DFT results

We ran PBEsol on HSE06 geometries on a Mg–vacancy defect pair (Mg_In–v_O) in bixbyite diindium trioxide (charge +2, spin 1/2, on the In site with 6 O at a mean 2.19 Å, about C1 symmetry, nucleus: In with 6 O at 2.11 to 2.27 Å, 2.27 Å from the atom with the most spin) (remark: the isotropic part lacks core polarization) and found that its A_iso(¹¹⁵In) is -57.4 MHz and its ¹¹⁵In dipolar hyperfine coupling T (A∥ = A_iso + 2T) is -1.54 MHz.

We ran DD-PBE0 on HSE06 geometries on interstitial F in InGaZnO4 (P2/m) (Ga and Zn ordered in rows, charge 0, spin 1/2, about Cs symmetry, nucleus: In with 6 O at 2.16 to 2.25 Å, 5.15 Å from the atom with the most spin) (remark: the isotropic part lacks core polarization) and found that its A_iso(¹¹⁵In) is -7.69 MHz and its ¹¹⁵In dipolar hyperfine coupling T (A∥ = A_iso + 2T) is 0.08 MHz.